{"compound": "Al3B4O12Yb", "space_group": "No. 155", "method": "DFT-r2SCAN", "m_e* (DOS) [m_e]": 14, "electron effective density of states (Nc) at 300 K [cm⁻³]": 1.4e+21, "m_h [m_e]": 24, "hole DOS effective mass [m_e]": 11, "N_v at 300 K [cm⁻³]": 9.3e+20, "energy separation to the next valence band of the same spin [eV]": 0.06}
{"compound": "C2FeLi6NiO14P2", "space_group": "No. 6", "method": "r²SCAN+U", "m_e* (DOS) [m_e]": 18, "electron effective density of states (Nc) at 300 K [cm⁻³]": 1.9e+21, "energy distance to the next-lowest conduction band with the same spin orientation [eV]": 0.33, "m_h [m_e]": 8.8, "hole DOS effective mass [m_e]": 9.3, "N_v at 300 K [cm⁻³]": 7.1e+20}
{"compound": "HLaS", "space_group": "No. 194", "method": "DFT-r2SCAN", "m_e* (DOS) [m_e]": 0.47, "electron effective density of states (Nc) at 300 K [cm⁻³]": 8e+18, "energy separation between the two lowest conduction bands [eV]": 0.60, "m_h [m_e]": 1.2, "hole DOS effective mass [m_e]": 3.4, "N_v at 300 K [cm⁻³]": 1.6e+20}
{"compound": "CsKSe3Si", "space_group": "No. 12", "method": "r²SCAN+rVV10", "m_e* (DOS) [m_e]": 1.1, "electron effective density of states (Nc) at 300 K [cm⁻³]": 3e+19, "energy separation between the two lowest conduction bands [eV]": 0.91, "m_h [m_e]": 3.4, "hole DOS effective mass [m_e]": 3.6, "N_v at 300 K [cm⁻³]": 1.7e+20}
{"compound": "B-type Lu2O7Si2", "method": "DFT-r2SCAN", "m_e* (DOS) [m_e]": 0.48, "electron effective density of states (Nc) at 300 K [cm⁻³]": 8.4e+18, "energy separation between the two lowest conduction bands [eV]": 0.72, "m_h [m_e]": 12, "hole DOS effective mass [m_e]": 7.4, "N_v at 300 K [cm⁻³]": 5e+20}
{"compound": "AgCrGeS3", "space_group": "No. 63", "method": "DFT-r2SCAN", "m_e* (DOS) [m_e]": 3.5, "electron effective density of states (Nc) at 300 K [cm⁻³]": 1.6e+20, "energy distance to the next-lowest conduction band with the same spin orientation [eV]": 0.01, "m_h [m_e]": 1.6, "hole DOS effective mass [m_e]": 2.8, "N_v at 300 K [cm⁻³]": 1.2e+20}
{"compound": "Rb3TlNp2S6", "space_group": "C2/m", "method": "r²SCAN+rVV10", "m_e* (DOS) [m_e]": 14, "electron effective density of states (Nc) at 300 K [cm⁻³]": 1.4e+21, "energy distance to the next-lowest conduction band with the same spin orientation [eV]": 0.10, "m_h [m_e]": 2.1, "hole DOS effective mass [m_e]": 2.5, "N_v at 300 K [cm⁻³]": 9.7e+19}
{"compound": "CdGeKP2", "space_group": "No. 2", "method": "r²SCAN+rVV10", "m_e* (DOS) [m_e]": 0.76, "electron effective density of states (Nc) at 300 K [cm⁻³]": 1.7e+19, "energy separation between the two lowest conduction bands [eV]": 0.53, "m_h [m_e]": 1.0, "hole DOS effective mass [m_e]": 2.1, "N_v at 300 K [cm⁻³]": 7.8e+19}
{"compound": "C8H12Cl3N5Os", "space_group": "No. 15", "method": "r²SCAN+rVV10", "m_e* (DOS) [m_e]": 10, "electron effective density of states (Nc) at 300 K [cm⁻³]": 8.2e+20, "energy separation between the two lowest conduction bands [eV]": 0.00, "m_h [m_e]": 14, "hole DOS effective mass [m_e]": 11, "N_v at 300 K [cm⁻³]": 8.8e+20}
{"compound": "Ba3Y(BO3)3", "space_group": "R-3", "method": "DFT-r2SCAN", "m_e* (DOS) [m_e]": 2.7, "electron effective density of states (Nc) at 300 K [cm⁻³]": 1.1e+20, "energy separation between the two lowest conduction bands [eV]": 0.00, "m_h [m_e]": 6.5, "hole DOS effective mass [m_e]": 14, "N_v at 300 K [cm⁻³]": 1.4e+21}
{"compound": "stannite Cu2S4SiZn", "space_group": "No. 121", "method": "DFT-r2SCAN", "m_e* (DOS) [m_e]": 0.25, "electron effective density of states (Nc) at 300 K [cm⁻³]": 3.2e+18, "energy separation between the two lowest conduction bands [eV]": 0.56, "m_h [m_e]": 0.99, "hole DOS effective mass [m_e]": 1.8, "N_v at 300 K [cm⁻³]": 6.2e+19}
{"compound": "MnOSbSm", "space_group": "No. 129", "method": "DFT-r2SCAN", "m_e* (DOS) [m_e]": 4.3, "electron effective density of states (Nc) at 300 K [cm⁻³]": 2.2e+20, "energy distance to the next-lowest conduction band with the same spin orientation [eV]": 0.00, "m_h [m_e]": 0.51, "hole DOS effective mass [m_e]": 3.0, "N_v at 300 K [cm⁻³]": 1.3e+20}
{"compound": "NaNbO3", "space_group": "No. 33", "method": "DFT-r2SCAN", "m_e* (DOS) [m_e]": 1.4, "electron effective density of states (Nc) at 300 K [cm⁻³]": 4.3e+19, "energy separation between the two lowest conduction bands [eV]": 0.00, "m_h [m_e]": 4.0, "hole DOS effective mass [m_e]": 8.6, "N_v at 300 K [cm⁻³]": 6.3e+20}
{"compound": "AgCaO8Se2", "space_group": "No. 12", "method": "DFT-r2SCAN", "m_e* (DOS) [m_e]": 14, "electron effective density of states (Nc) at 300 K [cm⁻³]": 1.3e+21, "energy distance to the next-lowest conduction band with the same spin orientation [eV]": 2.73, "m_h [m_e]": 2.9, "hole DOS effective mass [m_e]": 3.5, "N_v at 300 K [cm⁻³]": 1.7e+20}
{"compound": "FrK2H3", "space_group": "P-3m1", "method": "r²SCAN+rVV10", "m_e* (DOS) [m_e]": 1.3, "electron effective density of states (Nc) at 300 K [cm⁻³]": 3.7e+19, "energy separation between the two lowest conduction bands [eV]": 1.33, "m_h [m_e]": 0.87, "hole DOS effective mass [m_e]": 1.0, "N_v at 300 K [cm⁻³]": 2.6e+19}
{"compound": "GeLaS4Tl", "space_group": "No. 11", "method": "r²SCAN+rVV10", "m_e* (DOS) [m_e]": 0.74, "electron effective density of states (Nc) at 300 K [cm⁻³]": 1.6e+19, "energy separation between the two lowest conduction bands [eV]": 0.55, "m_h [m_e]": 0.88, "hole DOS effective mass [m_e]": 2.1, "N_v at 300 K [cm⁻³]": 7.7e+19}